DFT results

* bare Mo(110), reaction MoCl5 → MoCl4* + Cl* at a full inhibitor layer of trimethoxy(propyl)silane (bound by Si(nPr)(OMe)3 → SiC5H13O2* + CH2O* + ½ H2; 2.0 per nm²), less one molecule per cell,, 1.54 nm² cell, gas at 10 Pa: transition-state theory on optB88-vdW//r²SCAN+rVV10 (remark: not checked against measurements; its electronic state is in doubt; with estimated vibrations) base-10 logarithm of the unimolecular rate constant from the adsorbed state in s⁻¹ at 400 °C 10.2
* amorphous Si2N2O functionalized with NH2 at 1.7/nm², OH at 3.4/nm² and NH at 3.4/nm², reaction Hf(NMe2)4 → HfC8H24N4(H)* (in which the surface's O-H bond parts, with what it took from the surface in brackets; Hf(NMe2)4 = tetrakis(dimethylamido)hafnium), at a gas pressure of 10 Pa, in a 1.18 nm² simulation cell: transition-state theory on rev-vdW-DF2//r²SCAN+rVV10 (remark: this method missed its lab check on sticking probabilities; crowded by its periodic images; from a constrained structure, not a true saddle; its edge-sharing tetrahedra may be unusually reactive; one patch of a glass that a learned potential made; the adsorbed molecule has a nearly broken bond; the slab has a lower form; with estimated vibrations) base-10 logarithm of the unimolecular rate constant from the adsorbed state in s⁻¹ at 250 °C 11.0
* amorphous Si3N4 (4.3 NH2/nm², 4.3 NH/nm²) after the reaction Mo(cht)(CO)3 → Mo(cht)(CO)2* + CO, reaction Mo(cht)(CO)2* + H2 → MoH(CO)2(cht·H)*, at a gas pressure of 10 Pa, in a 1.16 nm² simulation cell: transition-state theory on rev-vdW-DF2//r²SCAN+rVV10 (remark: not checked against measurements; a lower path may exist; its edge-sharing tetrahedra may be unusually reactive; one patch of a glass that a learned potential made; the slab has a lower form) base-10 logarithm of the unimolecular rate constant from the adsorbed state in s⁻¹ at 250 °C -0.5
* amorphous SiO2 surface bearing 4.1 OH groups per nm², reaction Ru(tmm)(CO)3 → Ru(tmm)(CO)2* + CO (Ru(tmm)(CO)3 = tricarbonyl(trimethylenemethane)ruthenium) at a full inhibitor layer of (3-aminopropyl)triethoxysilane (bound by APTES + H* → SiC7H18NO2* + C2H6O; 1.4 per nm²), less one molecule per cell,, at a gas pressure of 10 Pa, in a 1.45 nm² simulation cell: transition-state theory on HSE06-D3(BJ)//r²SCAN+rVV10 (remark: not checked against measurements; one patch of a glass that a learned potential made; the slab has a lower form; with estimated vibrations) base-10 logarithm of the unimolecular rate constant from the adsorbed state in s⁻¹ at 250 °C -6.0
* clean NiSi(010) (Pnma setting, b the shortest axis), reaction SiMe3(NMe2) → SiMe3* + NMe2* (SiMe3(NMe2) = (dimethylamino)trimethylsilane), at a gas pressure of 10 Pa, in a 1.13 nm² simulation cell: transition-state theory on rev-vdW-DF2//r²SCAN+rVV10 (remark: this method missed its lab check on sticking probabilities; the slab has a lower form) base-10 logarithm of the unimolecular rate constant from the adsorbed state in s⁻¹ at 250 °C 2.9
* amorphous Al2O3 surface bearing 7.2 OH groups per nm², reaction SiMe(NMe2)3 → SiMe(NMe2)2* + NMe2* (SiMe(NMe2)3 = tris(dimethylamino)(methyl)silane), at a gas pressure of 10 Pa, in a 1.11 nm² simulation cell: transition-state theory on HSE06-D3(BJ)//r²SCAN+rVV10 (remark: r2SCAN+rVV10 missed its lab check on sticking probabilities; a lower path may exist; one patch of a glass that a learned potential made; the slab has a lower form; with estimated vibrations) base-10 logarithm of the unimolecular rate constant from the adsorbed state in s⁻¹ at 250 °C -3.9
* amorphous HfO2 with 6.7 OH per nm², reaction [I]* + Hf(NMe2)4 → NMe2* + [I]Hf(NMe2)3 (Hf(NMe2)4 = tetrakis(dimethylamido)hafnium) at a full inhibitor layer of iodoethane (bound by EtI → C2H5* + I*; 1.7 per nm²), 1.19 nm² cell, gas at 10 Pa: transition-state theory on ωB97M-V//r²SCAN+rVV10 (remark: not checked against measurements; crowded by its periodic images; from a constrained structure, not a true saddle; one patch of a glass that a learned potential made; the constraint may raise the top; with estimated vibrations) base-10 logarithm of the unimolecular rate constant from the adsorbed state in s⁻¹ at 250 °C 7.8
* pristine W(110), reaction Ta(NtBu)(NMe2)3 → Ta(NtBu)(NMe2)2* + NMe2* (Ta(NtBu)(NMe2)3 = (tert-butylimido)tris(dimethylamido)tantalum), at a gas pressure of 10 Pa, in a 1.13 nm² simulation cell: transition-state theory on optB88-vdW//r²SCAN+rVV10 (remark: r2SCAN+rVV10 missed its lab check on sticking probabilities) base-10 logarithm of the unimolecular rate constant from the adsorbed state in s⁻¹ at 250 °C 10.6
* amorphous TiO2 surface bearing 4.1 OH groups per nm², reaction O-[C5H13O2Si]* + MoO2Cl2 → O-MoOCl2(O[C5H13O2Si])* at a full inhibitor layer of trimethoxy(propyl)silane (bound by Si(nPr)(OMe)3 + H* → SiC5H13O2* + CH4O; 2.0 per nm²), less one molecule per cell,, at a gas pressure of 10 Pa, in a 1.46 nm² simulation cell: transition-state theory on optB88-vdW//r²SCAN+rVV10 (remark: not checked against measurements; from a constrained structure, not a true saddle; one patch of a glass that a learned potential made; with estimated vibrations) base-10 logarithm of the unimolecular rate constant from the adsorbed state in s⁻¹ at 400 °C 5.0
* Si(100)-(2×1), with one OH and one H on each dimer, and every OH on the same side of the row, reaction O-[C3H9Si]* + Ru(EtCp)2 → O-Ru(EtCp)* + [C3H9Si]EtCp (Ru(EtCp)2 = bis(ethylcyclopentadienyl)ruthenium) at a full inhibitor layer of (dimethylamino)trimethylsilane (bound by SiMe3(NMe2) + H* → SiC3H9* + C2H7N; 3.4 per nm²), less one molecule per cell,, 1.18 nm² cell, gas at 10 Pa: transition-state theory on rev-vdW-DF2//r²SCAN+rVV10 (remark: not checked against measurements; from a constrained structure, not a true saddle; with estimated vibrations) base-10 logarithm of the unimolecular rate constant from the adsorbed state in s⁻¹ at 250 °C -35.7
* pristine Ru(0001), reaction HfCp(NMe2)3 → C11H22HfN3* + H* (by C-H scission; HfCp(NMe2)3 = (cyclopentadienyl)tris(dimethylamido)hafnium) at a full inhibitor layer of butylphosphonic acid (bound by BuPO3H2 → PC4H10O3* + ½ H2; 5.7 per nm²), at a gas pressure of 10 Pa, in a 1.57 nm² simulation cell: transition-state theory on rev-vdW-DF2//r²SCAN+rVV10 (remark: not checked against measurements; a surface atom is drawn up, over an unknown barrier; from a constrained structure, not a true saddle; the reference layer relaxed to a lower form; with estimated vibrations) base-10 logarithm of the unimolecular rate constant from the adsorbed state in s⁻¹ at 250 °C -73.9
* bare Cu(111), reaction Ru(tmm)(CO)3 → Ru(tmm)(CO)2* + CO* (Ru(tmm)(CO)3 = tricarbonyl(trimethylenemethane)ruthenium) at a full inhibitor layer of CF3COOH (bound by CF3COOH → C2O2F3* + ½ H2; 6.1 per nm²), less one molecule per cell,, 1.48 nm² cell, gas at 10 Pa: transition-state theory on rev-vdW-DF2//r²SCAN+rVV10 (remark: not checked against measurements; a surface atom is drawn up, over an unknown barrier; an unconfirmed saddle; the inhibitors move aside, over an unknown barrier; with estimated vibrations) base-10 logarithm of the unimolecular rate constant from the adsorbed state in s⁻¹ at 250 °C -7.4
* TiN (100), bare, reaction [C4H9S]* + Ru(EtCp)(dmpd) → dmpd* + [C4H9S]Ru(EtCp) (Ru(EtCp)(dmpd) = (2,4-dimethylpentadienyl)(ethylcyclopentadienyl)ruthenium) at a full inhibitor layer of butanethiol (bound by BuSH → C4H9S* + ½ H2; 5.6 per nm²), at a gas pressure of 10 Pa, in a 1.78 nm² simulation cell: transition-state theory on rev-vdW-DF2//r²SCAN+rVV10 (remark: not checked against measurements; from a constrained structure, not a true saddle; the reference layer relaxed to a lower form; with estimated vibrations) base-10 logarithm of the unimolecular rate constant from the adsorbed state in s⁻¹ at 250 °C -69.3
* Si0.5Ge0.5(100)-2×1 surface with one hydrogen atom bonded to each end of every dimer, reaction Si-H* + PCl3 → Si-Cl* + PHCl2, at a gas pressure of 10 Pa, in a 1.22 nm² simulation cell: transition-state theory on optB88-vdW//r²SCAN+rVV10 (remark: r2SCAN+rVV10 missed its lab check on sticking probabilities; one random arrangement of the alloy; the saddle covers only part of the step; with estimated vibrations) base-10 logarithm of the unimolecular rate constant from the adsorbed state in s⁻¹ at 250 °C 0.8
* amorphous WO3 with 4.1 × 10¹⁴ OH/cm² (model of W native oxide), reaction H2 → H* + H*, at a gas pressure of 10 Pa, in a 1.46 nm² simulation cell: transition-state theory on HSE06-D3(BJ)//r²SCAN+rVV10 (remark: r2SCAN+rVV10 missed its lab check on barriers; one patch of a glass that a learned potential made; with estimated vibrations) base-10 logarithm of the unimolecular rate constant from the adsorbed state in s⁻¹ at 250 °C -4.3
* hydroxylated m-ZrO2(-111) with 4.5 bridging OH/nm², reaction SiMe3(NMe2) → SiMe3* + NMe2* (SiMe3(NMe2) = (dimethylamino)trimethylsilane), at a gas pressure of 10 Pa, in a 1.33 nm² simulation cell: transition-state theory on ωB97M-V//r²SCAN+rVV10 (remark: r2SCAN+rVV10 missed its lab check on sticking probabilities; includes a rearrangement of the surface; the saddle may be that of another motion; with estimated vibrations) base-10 logarithm of the unimolecular rate constant from the adsorbed state in s⁻¹ at 250 °C -0.7
* AlN(0001), with NH2 on three in four of the top Al atoms and NH3 on the rest, reaction N-H* + HfCpCl3 → N-HfCl3* + CpH (HfCpCl3 = trichloro(cyclopentadienyl)hafnium), 1.00 nm² cell, gas at 10 Pa: transition-state theory on HSE06-D3(BJ)//r²SCAN+rVV10 (remark: r2SCAN+rVV10 missed its lab check on sticking probabilities; the polar slab has an unscreened field; the saddle may be that of another motion; with estimated vibrations) base-10 logarithm of the unimolecular rate constant from the adsorbed state in s⁻¹ at 250 °C -3.6
* a-MoO3 with 4.1 OH/nm² (Mo native oxide model), reaction O-H* + Ru(EtCp)(NC4H4) → O-Ru(NC4H4)* + EtCpH (Ru(EtCp)(NC4H4) = (ethylcyclopentadienyl)(pyrrolyl)ruthenium), at a gas pressure of 10 Pa, in a 1.46 nm² simulation cell: transition-state theory on rev-vdW-DF2//r²SCAN+rVV10 (remark: this method missed its lab check on sticking probabilities; one patch of a glass that a learned potential made; with estimated vibrations) base-10 logarithm of the unimolecular rate constant from the adsorbed state in s⁻¹ at 250 °C -2.4